Q: What does HSE06 give for AgIn3Sb2Te2 (P-4m2)?
A: The total magnetic moment per atom is 0.0 Bohr magnetons per atom.

Q: What does r2SCAN give for hexagonal niobium disilicide?
A: The total magnetic moment per atom is 0.0 Bohr magnetons per atom.

Q: What does r2SCAN+rVV10 give for YPd3Al2 (Imma)?
A: The total magnetic moment per atom is 0.0 Bohr magnetons per atom.

Q: What does PBE0 give for trirutile-type magnesium tantalate?
A: The total magnetic moment per atom is 0.0 Bohr magnetons per atom.

Task: estimate the r2SCAN result for ZrTa2C3 (P-3m1).
Answer: total magnetic moment per atom 0.0 Bohr magnetons per atom

Task: estimate the r2SCAN+rVV10 result for HgZnTe2 (I-42d).
Answer: total magnetic moment per atom 0.0 Bohr magnetons per atom

Q: What does r2SCAN+U give for 12R-Ba4CeMn3O12?
A: The total magnetic moment per atom is 0.0 Bohr magnetons per atom.

Task: estimate the HSE06 result for CdZn4O5 (Cmc21).
Answer: total magnetic moment per atom 0.0 Bohr magnetons per atom

Q: What does r2SCAN+rVV10 give for EuErTe2 (R-3m) (remark: 4f moments left out; the magnetic order is undecided)?
A: The total magnetic moment per atom is 0.0 Bohr magnetons per atom.

Task: estimate the r2SCAN result for Ba3US7 (Imm2) (remark: the magnetic order is undecided).
Answer: total magnetic moment per atom 0.2 Bohr magnetons per atom

Task: estimate the HSE06 result for Cu2InS3 (Fdd2).
Answer: total magnetic moment per atom 0.0 Bohr magnetons per atom

Task: estimate the r2SCAN result for Rb4RuO4 (C2/m) (remark: the magnetic order is undecided).
Answer: total magnetic moment per atom 0.0 Bohr magnetons per atom